GaAl5FeY2 (space group I4mm, No. 107) was studied in DFT (PBEsol), where its average volume per atom equals 17.7 Å³/atom. Within DFT (PBEsol), InCuAu (space group I4/mmm, No. 139) is found to have an average volume per atom of 17.4 Å³/atom.